[DFT-PBEsol] TaVAl (Imma): density of states within about 0.2 eV of the Fermi level = 0.818 states/eV per atom, shear modulus (Hill average) = 103.2 GPa, Young's modulus (Hill average) = 260.8 GPa, Drude plasma energy (mean over directions) = 3.838 eV, resistivity times mean free path, ρλ (mean over directions) = 11.56 10⁻¹⁶ Ω m², Poisson's ratio (Hill average) = 0.264
[LDA (VWN)] AuCd-type MoPt, +3.6% shear, axes [010] and [001]: density of states within about 0.2 eV of the Fermi level = 0.746 states/eV per atom, mean Fermi velocity = 3.685 10⁵ m/s